First-principles data

trigonal Mo$_2$WTaS$_8$ (space group No. 156) (+1.5% biaxial strain in (0001), no Poisson relaxation) was studied in r2SCAN+D3(BJ), where its mean distance to the nearest neighbour equals 2.430 Å, its shortest distance from S to its first shell of neighbours equals 2.421 Å and its longest distance from S to its first shell of neighbours equals 2.450 Å. Y2CBr2 (space group R-3m) was studied in LDA, where its lowest optical phonon at the zone centre (negative if imaginary) equals 82.41 cm⁻¹. Within r²SCAN, rhombohedral Pd$_3$Si$_2$ (space group No. 166) ((0001) biaxial strain, ε = +1.2%) (remark: doubtful) is found to have an energy relative to the unstrained cell of 2.734 meV/atom. orthorhombic AlSc$_2$Y$_3$N$_6$ (space group No. 65) was studied in r²SCAN, where its formation energy equals -1.77 eV/atom. tetragonal Au$_3$RhV$_4$ (space group No. 139) was studied in PBEsol, where its volume equals 14.4 Å³/atom. W3Mo6Mn2Cr (space group Imm2) was studied in r²SCAN, where its volume equals 14.5 Å³/atom. Within HISS+SOC, orthorhombic W$_4$MoTa$_3$ (space group No. 65) is found to have a density of states within about 0.2 eV of the Fermi level of 0.447 states/eV per atom. rhombohedral AlTe (space group No. 160) (under 4 GPa pressure) was studied in r2SCANh, where its calculated band gap equals 1.11 eV. trigonal Co$_2$ZrP$_2$ (space group No. 164) was studied in HSE06, where its volume equals 13.6 Å³/atom. tetragonal Zn$_2$MgMo (space group No. 123) was studied in r²SCAN, where its density equals 6.718 g/cm³, its mean distance to the nearest neighbour equals 2.729 Å, its lattice constant a equals 2.729 Å, its lattice constant c equals 8.334 Å and its mean distance from the Mg site to its 12 nearest neighbours equals 2.839 Å. Within r2SCAN+SOC, TiMo2Ga (space group P4/mmm) is found to have a density of states within about 0.2 eV of the Fermi level of 0.488 states/eV per atom. Within PBEsol, Rb2Mg2PAs (space group P4mm) is found to have an elastic Debye temperature of 258.4 K. orthorhombic KCs$_4$ClI$_4$ (space group No. 71) was studied in SCAN+rVV10, where its electron effective mass equals 0.37 m_e. Within PET-MAD-S 1.6 (machine-learned potential), tetragonal Li$_2$Rb$_2$SeTe (space group No. 99) is found to have a volume of 29.3 Å³/atom. Within PBEsol, Y4Pt3Pd (space group P4/mmm) is found to have an elastic constant C33 of 169.0 GPa, an elastic constant C44 of 39.86 GPa, a Poisson's ratio (Hill average) of 0.350, a longitudinal speed of sound in a polycrystal of 4.005 km/s, a transverse speed of sound in a polycrystal of 1.925 km/s and an elastic Debye temperature of 235.1 K. tetragonal Mg$_2$SSe (space group No. 122) (-3% biaxial strain in (001), no Poisson relaxation) was studied in r²SCAN, where its calculated smallest direct gap equals 3.989 eV. Within HISS, hexagonal ZnCaGe (space group No. 194) is found to have a lowest optical phonon at the zone centre (negative if imaginary) of 75.59 cm⁻¹. NiSe2 (space group P-3m1) was studied in PBEsol+DMFT, where its largest lasting moment of a d shell in the paramagnet equals 0.077 μB, its largest instantaneous moment of a d shell equals 1.081 μB and its mass enhancement of the quasiparticles equals 1.146. Within HSE06, CaNi2Al (space group R-3m) (on the lattice of CaNi2Ga) is found to have a calculated band gap of 0.00 eV. Within r²SCAN, hexagonal Al$_2$ScB$_6$ (space group No. 191) is found to have a volume of 8.9 Å³/atom. Within PBEsol+SOC, tetragonal AuNiPt$_8$ (space group No. 83) (remark: doubtful) is found to have a magnetic moment of 0.00 μB/atom. Within PET-OMAD-S+D3(BJ) (machine-learned potential), monoclinic AuAgCl$_4$ (space group No. 15) ((001) biaxial strain, ε = -1%) is found to have a lowest optical phonon at the zone centre (negative if imaginary) of 28.62 cm⁻¹. Within TASK, trigonal Zn$_2$MgSSe$_2$ (space group No. 156) (fixed MgCd$_2$SSe$_2$ cell) is found to have a calculated band gap of 1.95 eV. Within rVV10, WMoSe4 (space group Cm) is found to have a volume of 21.3 Å³/atom.